{"formula": "C15 TaV2", "sg": "Fd-3m", "case": "Cd(V), 1 in 16", "xc": "HSE", "ΔE_sub [eV]": 1.10}
{"formula": "monoclinic Au3 Cu1 Ga4 Sc4", "sg": "Pm", "xc": "TM", "remark": "doubtful: it includes the strain energy of another functional's geometry", "mixing enthalpy with respect to Pnma ScCuGa and Pnma ScAuGa [meV/atom]": 5.257}
{"formula": "AgZn2AlS4", "sg": "I-42m", "case": "Au substituting for Zn, 1 in 8", "xc": "GGA-PBEsol", "total magnetization of the cell [μ_B]": 0.912, "maximum site-projected spin moment [μ_B]": 0.180}
{"formula": "Ti5Nb3N8", "sg": "P-1", "case": "V substituting for Nb (site 1 of 2), 1 in 6", "xc": "PBEsol+DMFT", "max. long-lived d moment (PM state) [μ_B]": 1.685, "maximum short-time (τ = 0) d-shell moment [μ_B]": 2.308}
{"formula": "KNa2VO4", "sg": "I-42m", "xc": "PET-OMat-S+D3(BJ) (machine-learned potential)", "minimum optical phonon frequency ω_min at the Γ point (imaginary modes negative) [cm^-1]": 125.6}
{"formula": "CoRhCu2Al4", "sg": "Cmm2", "xc": "LDA", "remark": "doubtful: it includes the strain energy of another functional's geometry", "mixing enthalpy with respect to Cmme RhCuAl2 and Cmme CoCuAl2 [meV/atom]": 10.53}
{"formula": "YbRu2P2", "sg": "I4/mmm", "case": "neutral P vacancy, 25-atom cell", "xc": "optB88-vdW", "N(E) within ~0.4 eV of EF [states/eV per atom]": 0.504}
{"formula": "monoclinic C1 Ge4 Sn1 (0 1 0) surface", "sg": "Cm", "case": "3.8 Å film", "xc": "HSE", "E_vac − E_CBM [eV]": 3.83}